DFT results

AM05 gives substitutional In on the Sn site in Zr5SnSb2 in C2/c (1 out of 4) a density of states within about 0.4 eV of the Fermi level of 0.793 states/eV per atom.
DFT (r2SCAN) predicts that In substituting for Al in W3Al in Pm-3n (1 in 8) has a density of states within about 0.4 eV of the Fermi level of 0.374 states/eV per atom.
optB88-vdW gives a neutral Al-on-Pt antisite defect in RuCo2PtAl4 in R-3m (32-atom supercell) a density of states within about 0.4 eV of the Fermi level of 0.430 states/eV per atom.
rev-vdW-DF2 predicts that a neutral Se vacancy (site 1 of 3) in NbW3S2Se6 in Imm2 (24-atom cell) has a density of states within about 0.4 eV of the Fermi level of 0.216 states/eV per atom.
hybrid DFT (HSE06) gives Sn substituting for Ge (6-fold site) in ZrRh6Ge4 in P-6m2 (8.33% Sn) a density of states within about 0.4 eV of the Fermi level of 0.303 states/eV per atom.
hybrid DFT (HSE06) predicts that Ga6Al2N5P3 in Cm has a density of states within about 0.4 eV of the Fermi level of 0.018 states/eV per atom.
rev-vdW-DF2 predicts that ZrSnSe4 in P2/c has a density of states within about 0.4 eV of the Fermi level of 0.230 states/eV per atom.
hybrid DFT (HSE06) gives substitutional Zn on the Al site (site 3 of 3) in SrAl12 in C2/m (1 out of 24) a density of states within about 0.4 eV of the Fermi level of 0.361 states/eV per atom.
hybrid DFT (HSE06) predicts that Ag8SbAsP in C2 has a density of states within about 0.4 eV of the Fermi level of 0.183 states/eV per atom.
hybrid DFT (HSE06) predicts that substitutional Zr on the Ta site in TiTaNbRu3 in P4mm (1 out of 4) has a density of states within about 0.4 eV of the Fermi level of 0.518 states/eV per atom.
DFT (r2SCAN) predicts that a neutral Co-on-Ni antisite defect (site 4 of 5) in Co3Ni5 in Pmm2 (32-atom supercell) has a density of states within about 0.4 eV of the Fermi level of 0.998 states/eV per atom, a spin polarisation near the Fermi level of -73.19 %, a net spin moment of the cell of 38.05 μB and a largest spin moment on one atom of 2.001 μB.
DFT (r2SCAN) predicts that a neutral Sn interstitial in CaIrSn3 in I4mm (25-atom supercell) has a density of states within about 0.4 eV of the Fermi level of 0.343 states/eV per atom.
DFT (r2SCAN) gives TiCo6Si6 in P-31m a density of states within about 0.4 eV of the Fermi level of 0.499 states/eV per atom, a spin polarisation near the Fermi level of -4.04 % and a largest spin moment on one atom of 0.554 μB.
DFT (PBEsol) gives BaCaGa2Si2 in P6_3/mmc a density of states within about 0.4 eV of the Fermi level of 0.367 states/eV per atom.
OFR2 predicts that Y4RuSe3 in Cmmm has a density of states within about 0.4 eV of the Fermi level of 0.535 states/eV per atom.
DFT (PBEsol) predicts that MoMnIr2 in P4/mmm has a density of states within about 0.4 eV of the Fermi level of 0.680 states/eV per atom, a spin polarisation near the Fermi level of -11.20 % and a largest spin moment on one atom of 1.770 μB.
DFT (PBEsol) predicts that Ni3PtTiSi3 in Cmm2 has a density of states within about 0.4 eV of the Fermi level of 0.527 states/eV per atom.
hybrid DFT (HSE06) gives substitutional Ta on the W site (site 1 of 3) in NbW3Se6Te2 in Pm (1 out of 6) a density of states within about 0.4 eV of the Fermi level of 0.316 states/eV per atom.
HSE12 gives substitutional C on the N site (site 1 of 3) in Al5BN3As3 in P3m1 (1 out of 12) a density of states within about 0.4 eV of the Fermi level of 0.051 states/eV per atom.
DFT (LDA) gives a neutral Zr vacancy in Zr3Co2PdAl3 in P31m (27-atom cell) a density of states within about 0.4 eV of the Fermi level of 0.729 states/eV per atom.
DFT (r2SCAN) gives a neutral Kr interstitial in Hf6NS in P-31c (32-atom cell) a density of states within about 0.4 eV of the Fermi level of 0.456 states/eV per atom.
DFT (r2SCAN) gives substitutional Hf on the Ti site in MgTi3N in R-3m (1 out of 21) a density of states within about 0.4 eV of the Fermi level of 0.704 states/eV per atom.
DFT (LDA) predicts that TiCoSi in P-62m (remark: doubtful: the average over energy may be far from the value at the Fermi level itself, and can even change the other way) has a density of states within about 0.4 eV of the Fermi level of 0.727 states/eV per atom.
SG4 gives Cu3SbSe4 in I-42m a density of states within about 0.4 eV of the Fermi level of 0.369 states/eV per atom.
r2SCAN+rVV10 predicts that substitutional Cl on the Te site (3-fold site) in In3Te4 in R-3m (1 out of 16) (remark: doubtful) has a density of states within about 0.4 eV of the Fermi level of 0.234 states/eV per atom.
DFT (LDA) predicts that substitutional S on the O site (site 2 of 2) in CrO2 in Pnma (12.5% S doping) has a density of states within about 0.4 eV of the Fermi level of 0.422 states/eV per atom, a spin polarisation near the Fermi level of 88.17 % and a largest spin moment on one atom of 2.131 μB.
WC predicts that Ga substituting for As (5-fold site) in LaRhCoAs2 in P4/nmm (25% Ga) has a density of states within about 0.4 eV of the Fermi level of 0.569 states/eV per atom.
DFT (r2SCAN) predicts that LaPd2Al3 in P6/mmm has a density of states within about 0.4 eV of the Fermi level of 0.457 states/eV per atom.
r2SCAN+SOC gives substitutional In on the Mg site (next to 4 Mg and 12 Zn) in Mg3TiZn8 in P3m1 (1 out of 9) a density of states within about 0.4 eV of the Fermi level of 0.469 states/eV per atom.
optPBE-vdW predicts that Nb2BGe in P6_3/mmc has a density of states within about 0.4 eV of the Fermi level of 0.477 states/eV per atom.
OFR2 gives Hg4Ag4Pd in I4/mmm a density of states within about 0.4 eV of the Fermi level of 0.302 states/eV per atom.
r2SCAN+SOC predicts that neutral C at an interstitial site in Hf6VSb2 in P31m (27-atom supercell) has a density of states within about 0.4 eV of the Fermi level of 0.675 states/eV per atom.